Formula, Space group, Theory, Remark, Total magnetic moment per atom [μB per atom]
ordered ZrI0.5Br1.5, R3, r2SCAN+rVV10, the magnetic order is undecided, 0.1